## Li2HgAlF8 in Cmmm
r²SCAN shifted to the HSE06 gap results
n(589 nm): 1.53

## CaY3Ti4O12 in P1
r²SCAN+U shifted to the HSE06 gap results
n(589 nm): 2.00

## sodium copper silver phosphide (Na₄CuAgP₂) in C2/m
r²SCAN shifted to the HSE06 gap results
n(589 nm): 3.30

## Rb2InCrBr6 in Fm-3m
r²SCAN+U+rVV10 shifted to the HSE06 gap results
n(589 nm): 0.76

## silver palladium fluoride (Ag₅PdF₈) in I-4
r²SCAN shifted to the HSE06 gap results
n(589 nm): 0.98

## C₁₈H₈B₂N₄O₄ in P-1
r²SCAN+rVV10 shifted to the HSE06 gap results
n(589 nm): 1.64

## europium cobalt fluoride (EuCoF₆) in P-1
r²SCAN+U shifted to the HSE06 gap results
real part of the refractive index at 589 nm with the electric field 4° off the b axis: 1.51
refractive index n for 589 nm light polarised at 38° to the c axis: 1.53
real part of the refractive index at 589 nm with the electric field 52° off the a axis: 1.55

## rubidium thallium telluride (Rb₃TlTe₄) in Immm
r²SCAN+rVV10 shifted to the HSE06 gap results
n(589 nm): 3.31

## silver copper bromide (AgCuBr₄) in C2/c
r²SCAN+rVV10 shifted to the HSE06 gap results
n(589 nm): 1.41

## rubidium lithium copper fluoride (RbLiCuF₆) in Imma
r²SCAN shifted to the HSE06 gap results
n(589 nm): 0.84

## samarium iridium oxide (Sm₅Ir₂O₁₂) in C2/m
r²SCAN shifted to the HSE06 gap results
n_b(589 nm): 0.40
refractive index n for 589 nm light polarised at 11° to the c axis: 2.05
real part of the refractive index at 589 nm with the electric field 28° off the a axis: 2.28

## silver neptunium bromide (AgNpBr₄) in P2/m
r²SCAN+rVV10 shifted to the HSE06 gap results
real part of the refractive index at 589 nm with the electric field 28° off the a axis: 1.98
refractive index n for 589 nm light polarised at 24° to the c axis: 2.04
n_b(589 nm): 2.17